Crystal & Symmetry & Case & Functional & Remark & Result \\
\hline
adlayer of CN on the Al-terminated (110) surface of D0₂₃-type ZrAl3 & - & 1.47 nm² cell & optB88-vdW//rev-vdW-DF2 & not checked against measurements; the surface itself rearranges; at best metastable in rev-vdW-DF2; lies above a mixture of thinner and denser layers in rev-vdW-DF2 & mean formation energy per adsorbate (5.4 per nm², against CH4(g), NH3(g) and H2(g)) 1.92 eV \\
Si-Br bond cleavage in Si(SiH3)3-Br (cluster model of halogen-etched Si) by aqueous HF2⁻ & - & 1 further explicit water, etchant at 1 mol/L, associative path & PBE0-D3(BJ)/SMD//B3LYP-D4 & this method missed its lab check; no saddle was found, so a constrained structure stands in for it; in ωB97M-V/SMD it lies below a neighboring minimum, so is no barrier from that side; with so few waters the separated reactants lie too high, so the etchant seems too reactive & Gibbs energy of the first transition state relative to the separated reactants (Si-F forms, 25 °C) 32.8 kJ/mol \\
surface reaction CHCHCHCHCCH* + O* ⟶ CHCCHCHCCH* + OH* on the W(110) slab & - & - & harmonic transition-state theory on rev-vdW-DF2 & this method missed its lab check on barriers & log10 of the forward rate constant in s⁻¹ (200 °C, per site at unit coverages) -3.5; log10 of the forward rate constant in s⁻¹ (300 °C, per site at unit coverages) -0.5; log10 of the forward rate constant in s⁻¹ (400 °C, per site at unit coverages) 1.6; log10 of the backward rate constant in s⁻¹ (300 °C, per site at unit coverages) 1.0 \\
adsorbate-free β-phase Ga2O3(010) & - & ordered monolayer of the sulfonic acid C4H10O3S (R-SO3H → RSO3* + H*, R = butyl, H* on a surface anion), 2.91 molecules per nm², 2 per cell & rev-vdW-DF2 & - & number of gauche bonds in the tails 0 per cell; mean number of bonds to the surface 1.5 per molecule; mean bond length from the molecule's O to the surface's Ga 1.92 Å \\
MoO2Cl2 adsorbed on the clean Nb(110) surface & - & coverage 0.81 per nm², intact & rev-vdW-DF2 & partly dissociated, with a bond stretched by over 18% & shortest bond from adsorbate Mo to surface Nb 2.48 Å \\
wurtzite GaN & P63mc & substitutional zinc on the gallium site paired with substitutional lithium on the gallium site, charge -1, spin 1, about Cs symmetry, nucleus: Ga with 4 N at 1.92 to 1.96 Å, 4.78 Å from the atom with the most spin, mean of 2 alike & PBEsol on HSE06 geometries & the isotropic part lacks core polarization & isotropic ⁶⁹Ga hyperfine coupling a -41.5 MHz; axial ⁶⁹Ga hyperfine coupling b (A∥ = a + 2b) -0.90 MHz \\
4H-SiC & P63mc & P on C's site next to Sc on Si's site, 4H polytype, charge +1, spin 1/2, on the quasi-cubic site of C and the quasi-cubic site of Si, about Cs symmetry, nucleus: P with 3 Si at 2.14 to 2.16 Å and 1 Sc at 2.43 Å, part of the defect, 3.32 Å from the atom with the most spin & r2SCAN on HSE06 geometries & the isotropic part lacks core polarization & isotropic ³¹P hyperfine coupling a -0.36 MHz; axial ³¹P hyperfine coupling b (A∥ = a + 2b) 2.85 MHz \\
La-doped layered hexagonal Zn0.67Mg0.33O with charge-compensating cation vacancies (La on 8.33%, vacancies on 4.17% of cation sites), layers held flat & - & stress-free, one quasi-random Zn26Mg16La4O48 cell & DFT-r2SCAN & the same calculation in HSE06 missed its lab check & calculated band gap (counting any defect levels) 1.94 eV \\
bixbyite In2O3 & Ia-3 & substitutional arsenic on the oxygen site, charge +2, spin 1/2, about C1 symmetry, nucleus: In with 5 O at 2.09 to 2.24 Å and 1 As at 2.76 Å, 2.76 Å from the atom with the most spin & r2SCAN on HSE06 geometries & this charge is never the stable one; the isotropic part lacks core polarization & isotropic ¹¹⁵In hyperfine coupling a -30.2 MHz; axial ¹¹⁵In hyperfine coupling b (A∥ = a + 2b) 18.0 MHz \\
reaction [Pt(C3H4N2)(H2O)3]²⁺ ⇌ [Pt(C3H4N2)(OH)(H2O)2]⁺ + H⁺ in aqueous solution & - & ligand, in any protonation state: imidazole & ωB97M-V/C-PCM//B3LYP-D4 with no outer waters and a literature proton hydration energy & the same calculation in ωB97M-V/SMD missed its lab check & pKa at 25 °C -5.6 \\
amorphous HfO2 with 6.7 F per nm² & - & surface Hf atom (bonded to 3 O and 3 F, and to O of the adsorbate; 2.7 Å below the adsorbate-free surface's top heavy atom) beside intact adsorbed Mo(CO)6, coverage 0.84 per nm² & HSE06 ΔSCF on r2SCAN+rVV10 geometries & its lab check passed, but had no case like this; one small patch, and a learned potential made the glass; the surface is metastable, as it has a lower form; less sure for a transition metal in a compound & core-level Hf 4f7/2 binding-energy shift (relative to the substrate's own line) 0.86 eV \\
amorphous multicomponent oxide with In, Ga and Zn cations in a mole ratio of 1:3:6 & - & O atom (bonded to 1 In, 1 Ga and 1 Zn; 2.54 Å from the defect) at interstitial H (charge -1; as a hydroxyl; nearest metals Zn at 2.3 Å, Zn at 2.5 Å, Ga at 2.6 Å, Ga at 2.6 Å and Zn at 2.7 Å) & LAK on r2SCAN geometries & such values missed their lab check; a learned potential made the glass; it may ionize in a larger cell; metals trap two of the electrons, and in HSE06 such forms are almost never as stable as charge +1 & quadrupole coupling C_Q of ¹⁷O 3.61 MHz \\
the reaction H2O2* → OOH* + H* on Ir(111) precovered with 3.1 acac per nm² & - & 1.61 nm² cell, acac: acetylacetonate & optB88-vdW//rev-vdW-DF2 & the same calculation in rev-vdW-DF2 missed its lab check on clean surfaces' barriers; the layer has a lower arrangement that the search missed; the search may have missed a lower arrangement of the layer & activation barrier from the adsorbed reactant 0.54 eV \\
SiO2(101) (α-cristobalite, 4.9 single silanols/nm²) & - & band of the O-H stretch of weakly hydrogen-bonded OH bonded to Si (the lower in wavenumber of 2 such; 3 modes per cell) at the reacting site before the step O-H* + Si(nPr)(OMe)3 → O-Si(OMe)3* + C3H8, 1.6 nm² cell & r2SCAN+rVV10 & such values missed their lab check in r2SCAN+rVV10 & harmonic wavenumber (intensity-weighted mean) 3696 cm-1; harmonic wavenumber with D in place of H 2692 cm-1 \\
amorphous multicomponent oxide with In, Ga and Zn cations in a mole ratio of 10:1:1 & - & O atom (neighbours In at 2.07 Å (which has 5 O), In at 2.19 Å (5 O), In at 2.29 Å (5 O), In at 2.43 Å (6 O); 3.05 Å from the defect) at an O vacancy with one H 3.1 Å away (charge -1; as H on metal; the missing O was bonded to 4 In; the metals nearest to the vacant site are In at 1.7 Å, In at 1.9 Å, In at 2.2 Å, In at 3.1 Å and In at 3.7 Å) & HSE06 on r2SCAN geometries & such values missed their lab check; a learned potential made the glass; it may ionize in a larger cell; metals trap two of the electrons, and in HSE06 such forms are almost never as stable as charge +1 & quadrupole coupling C_Q of ¹⁷O 2.92 MHz; field-gradient asymmetry η 0.66 \\
non-crystalline In-Zn oxide of metal composition In:Zn = 1:5 & - & H atom (neighbours In at 1.81 Å (which has 4 O), In at 1.92 Å (5 O); nearest O at 2.75 and 2.85 Å) at an O vacancy holding one H (charge 0; as H on metal; the missing O was bonded to 3 In; nearest metals In at 2.1 Å, In at 2.2 Å, In at 2.8 Å, In at 3.5 Å and Zn at 3.6 Å) & HSE06 on r2SCAN geometries & a learned potential made the glass; it may ionize in a larger cell; this form is never the stable one in HSE06 & net s spin on the atom (in its PAW sphere) 0.009 electrons \\
Ru & P63/mmc & ordered alloy with vanadium at a site fraction x = 1/16 on the ruthenium sublattice, neutral Ru15V cell of symmetry P-6m2 & DFT-PBEsol & - & mean lattice constant a (of the host's cell) 2.688 Å; mean lattice constant c (of the host's cell) 4.250 Å \\
elementary step CH3CN* → CH2CN* + H* over Al/Co-terminated CoAl(110) with 14.3 Al adatoms per nm² & - & 0.91 nm² cell & r2SCAN+rVV10//rev-vdW-DF2 & not checked against measurements; the slab's lower magnetic state isn't used & reaction energy (each species adsorbed separately) -0.31 eV \\
amorphous multicomponent oxide with In, Ga and Zn cations in a mole ratio of 1:2:1 & - & O atom (neighbours Ga at 1.81 Å (which has 5 O), Zn at 1.93 Å (4 O), In at 2.15 Å (5 O); 2.72 Å from the defect) at an O vacancy holding two H (charge 0; as two H on metals; the missing O was bonded to 2 In, 1 Ga and 1 Zn; nearest metals Zn at 2.1 Å, In at 2.2 Å, Ga at 2.3 Å, In at 2.4 Å and In at 3.3 Å) & HSE06 on r2SCAN geometries & such values missed their lab check; a learned potential made the glass & quadrupole coupling C_Q of ¹⁷O -2.42 MHz; field-gradient asymmetry η 0.86 \\
O2 on freestanding 1L-MoSe2 & - & coverage 0.66 per nm², intact & ωB97M-V//r2SCAN+rVV10 & not checked against measurements; at best metastable, as a reacted form is lower in r2SCAN+rVV10 & adsorption energy (negative if bound) -0.11 eV \\
wurtzite AlN & P63mc & Pt on Al's site, charge +1, spin 1, about C3v symmetry, nucleus: N with 3 Al at 1.88 to 1.91 Å and 1 Pt at 2.05 Å, 2.05 Å from the atom with the most spin, mean of 3 alike & r2SCAN on HSE06 geometries & in a test radical the isotropic part was over 25% off the all-electron value & isotropic ¹⁴N hyperfine coupling a 12.2 MHz; axial ¹⁴N hyperfine coupling b (A∥ = a + 2b) 4.62 MHz \\
wurtzite ZnO & P63mc & substitutional gallium on the zinc site paired with substitutional copper on the zinc site, charge +1, spin 1/2, about C1 symmetry, nucleus: O with 1 Cu at 1.92 Å and 3 Zn at 1.95 to 2.00 Å, 1.92 Å from the atom with the most spin & DD-PBE0 on HSE06 geometries & - & isotropic ¹⁷O hyperfine coupling a -13.4 MHz; axial ¹⁷O hyperfine coupling b (A∥ = a + 2b) -9.94 MHz; quadrupole coupling eQVzz/h of ¹⁷O -0.83 MHz; net spin on the atom (in its Voronoi cell) 0.053 electrons \\
diamond-cubic Ge & Fd-3m & substitutional antimony impurity paired with a substitutional boron impurity, at the measured lattice, charge 0, C3v symmetry, local vibrational mode: the highest of 2, 2-fold degenerate & DFT-PBEsol & - & harmonic wavenumber (64-site cell, one k-point) 561 cm-1 \\
cubic InP & F-43m & perfect dislocation of pure screw character, Burgers vector 1/2⟨110⟩, line along ⟨110⟩, lowest core structure found, dipole array with cores 20 Å apart & DFT-r2SCAN & not checked against measurements & smallest bond angle (at the core) 88 degrees; largest bond angle (at the core) 129 degrees; lowest change in an atom's Voronoi volume from the bulk (at the core) -5.7 %; highest change in an atom's Voronoi volume from the bulk (at the core) 9.8 % \\
regular Hf-O bond near the interface of orthorhombic Hf0.5Zr0.5O2(100) on amorphous Al2O3 & - & 0.0 Å into the amorphous Al2O3 from interface 1, total charge 0, reaction: among the atoms of Hf-O + H2, a step that breaks Hf-O and H-H and forms Zr-H, Al-H and O-H & HISS + transition-state theory with a kT/h prefactor & one path at one site in one model; a more direct path may be much lower; more than one step, with one saddle converged; not checked against measurements & log10 of the zero-point-corrected forward rate per second (at 125 °C) -12.9; log10 of the zero-point-corrected forward rate per second (at 400 °C) -2.1; log10 of the zero-point-corrected reverse rate per second (at 125 °C) -4.1; log10 of the zero-point-corrected reverse rate per second (at 400 °C) 3.1 \\
gaseous S(NMe2)2 & - & name: bis(dimethylamido)sulfur & G0W0@ωB97X-D3(BJ)//ωB97X-D3(BJ) & - & binding energy of occupied level 7 (counted from the highest, with levels of like energy grouped) 13.8 eV; binding energy of occupied level 8 (counted from the highest, with levels of like energy grouped) 14.3 eV; binding energy of occupied level 9 (counted from the highest, with levels of like energy grouped) 15.1 eV; binding energy of occupied level 10 (counted from the highest, with levels of like energy grouped) 15.3 eV; binding energy of occupied level 11 (counted from the highest, with levels of like energy grouped) 15.3 eV; binding energy of occupied level 12 (counted from the highest, with levels of like energy grouped) 15.9 eV \\
non-crystalline In-Ga oxide of metal composition In:Ga = 1:2 & - & Ga atom (bonded to 5 O at 1.86 to 2.10 Å), defect-free, quenched sample 8 & HSE06 on r2SCAN geometries & such values missed their lab check; a learned potential made the glass & quadrupole coupling C_Q of ⁷¹Ga 24.2 MHz \\
gas-phase protolysis ScCp3 + CH3OH → Sc(CH3O)Cp2 + CpH & - & - & ωB97X-D3(BJ) & - & Sc-C distance (reacting bond in the first reactant) 2.51 Å; Sc-C Mayer bond order (reacting bond in the first reactant) 1.66; Hirshfeld charge on the Sc in the first reactant 0.43 e; H-O distance (reacting bond in the second reactant) 0.96 Å; H-O Mayer bond order (reacting bond in the second reactant) 0.98 \\
α-quartz GeO2 & - & substitutional boron on the germanium site, net spin 1 μB at charge 0 and 0 μB at charge -1 & DD-r2SCAN & - & transition level above valence band (0/-1) 3.49 eV; transition level below conduction band (0/-1) 4.34 eV \\
zircon-type HfSiO4 & - & substitutional titanium on the hafnium site paired with substitutional nitrogen on the oxygen site, in its lowest form at each charge & DFT-HSE06 & not checked against measurements & relaxation volume (charge +1, Fermi level at the valence band top) -3.2 Å³; relaxation volume (charge +1, Fermi level at the conduction band bottom) 0.8 Å³; slope of the formation energy with tensile biaxial strain in the (001) plane (charge +1, Fermi level at the valence band top) 115 meV/%; slope of the formation energy with tensile strain under uniaxial stress along [100] (charge +1, Fermi level at the valence band top, minimum over orientations) 39 meV/%; slope of the formation energy with tensile strain under uniaxial stress along [100] (charge +1, Fermi level at the valence band top, maximum over orientations) 70 meV/% \\
ZrO2(-111) (monoclinic, clean surface) & - & surface Zr atom (bonded to 6 O, and to N of the adsorbate; 1.4 Å below the adsorbate-free surface's top heavy atom; one of 2 alike) beside intact adsorbed N2H4, coverage 0.75 per nm² & PBEsol ΔSCF on r2SCAN+rVV10 geometries & its lab check passed, but had no case like this; less sure for a transition metal in a compound & core-level Zr 3d5/2 binding-energy shift (relative to the substrate's own line) 0.01 eV \\
non-crystalline In-Ga oxide of metal composition In:Ga = 2:1 & - & O atom (bonded to 2 In and 1 Ga; 3.60 Å from the defect) at an O vacancy (charge +2; the missing O was bonded to 3 Ga; nearest metals Ga at 2.2 Å, Ga at 2.5 Å, Ga at 2.6 Å, Ga at 2.8 Å and Ga at 3.1 Å) & HSE06 on r2SCAN geometries & such values missed their lab check; a learned potential made the glass; the structure isn't a minimum in HSE06 & quadrupole coupling C_Q of ¹⁷O 5.24 MHz \\